According to GGA-PBEsol, Ga1 N4 Sc1 Y2 (R3m) has a ΔEf of -1.43 eV atom⁻¹.
According to GGA-PBEsol, Bi2TiAlO6 (R3) has a ΔEf of -2.15 eV atom⁻¹.
According to MACE-MPA-0 (machine-learned potential), Co1 Pd1 Si4 (R-3m) has a ΔEf of -0.34 eV atom⁻¹.
According to GGA-PBEsol, S3 Se1 Te1 Zn5 (C2221) has a ΔEf of -0.68 eV atom⁻¹.
At the GGA-PBE level, C2 Ti1 Zr1 (Pmmn) shows a ΔEf of -0.70 eV atom⁻¹.
At the SCAN level, Cr1 O9 Re2 (P4/mmm) (remark: doubtful: it includes the strain energy of another functional's geometry) shows a ΔEf of -1.56 eV atom⁻¹.
At the TPSS level, CuCo3PtNi3 (P-4m2) (remark: doubtful: it includes the strain energy of another functional's geometry) shows a ΔEf of 0.02 eV atom⁻¹.
According to PET-OMat-S+D3(BJ) (machine-learned potential), N5 Sc3 Y2 (R-3m) has a ΔEf of -2.01 eV atom⁻¹.
At the r²SCAN level, Al5 Cu3 Ni2 (P4/mmm) shows a ΔEf of -0.40 eV atom⁻¹.
At the GGA-PBE level, Hf1 O6 Si2 (C2/c) shows a ΔEf of -3.04 eV atom⁻¹.
At the GGA-PBE level, Li2InFeO4 (F222) shows a ΔEf of -1.62 eV atom⁻¹.
According to GGA-PBEsol, TlCu7O4 (C2/m) has a ΔEf of -0.40 eV atom⁻¹.
At the GGA-PBE level, Li4Rh2CdPb (R3m) shows a ΔEf of -0.26 eV atom⁻¹.
According to PET-OMat-S (machine-learned potential), MoCoSi4 (R-3m) has a ΔEf of -0.24 eV atom⁻¹.
According to SevenNet-l3i5 (machine-learned potential), BaAl2ZrO6 (R32) has a ΔEf of -2.83 eV atom⁻¹.
At the GGA-PBE level, Nb1 O4 Ta1 (P-421m) shows a ΔEf of -2.56 eV atom⁻¹.
According to GGA-PBE, Cd1 Mg1 O4 Sn2 (Pm) has a ΔEf of -1.30 eV atom⁻¹.
At the GGA-PBE level, Mg1 O6 Sc2 Si1 (P-6m2) shows a ΔEf of -2.93 eV atom⁻¹.
According to LAK, TaMoN2 (P-6) (remark: doubtful: it includes the strain energy of another functional's geometry) has a ΔEf of -0.69 eV atom⁻¹.
At the WC level, Ga1 In3 O6 (R3) (remark: doubtful: it includes the strain energy of another functional's geometry) shows a ΔEf of -1.68 eV atom⁻¹.
At the GGA-PBEsol level, Ag1 Hf2 (Cmmm) shows a ΔEf of 0.08 eV atom⁻¹.
At the WC level, Co1 Hf1 Ni2 Si4 (Pm) (remark: doubtful: it includes the strain energy of another functional's geometry) shows a ΔEf of -0.51 eV atom⁻¹.
At the GGA-PBE level, As2 Ge1 S2 Te2 (Imm2) shows a ΔEf of 0.04 eV atom⁻¹.
According to MACE-MPA-0 (machine-learned potential), Bi2 O5 Pb2 (P21/c) has a ΔEf of -1.23 eV atom⁻¹.
At the GGA-PBE level, H2 K2 O1 S1 (Pm) (remark: doubtful: it includes the strain energy of another functional's geometry) shows a ΔEf of -1.12 eV atom⁻¹.
According to GGA-PBE, Hf1 P1 Pd1 Zr1 (P21/m) has a ΔEf of -0.94 eV atom⁻¹.
According to rVV10, Au2 Ni1 Pd3 Sn2 (Pmm2) (remark: doubtful: it includes the strain energy of another functional's geometry) has a ΔEf of -0.16 eV atom⁻¹.
At the GGA-PBE level, Au5 Rb1 (P6/mmm) shows a ΔEf of -0.20 eV atom⁻¹.
At the LDA level, AlB3N4 (C2/m) (remark: doubtful: it includes the strain energy of another functional's geometry) shows a ΔEf of -1.43 eV atom⁻¹.
According to PET-OMat-S (machine-learned potential), C5 Pt1 Si5 Sn1 (P3m1) has a ΔEf of 0.02 eV atom⁻¹.
At the PET-MAD-S 1.6+D3(BJ) (machine-learned potential) level, Ga7 In1 N8 (P3m1) shows a ΔEf of -0.62 eV atom⁻¹.
At the SevenNet-0 (machine-learned potential) level, Cd1 Ge1 Mg1 O6 Sn1 (R3) shows a ΔEf of -1.74 eV atom⁻¹.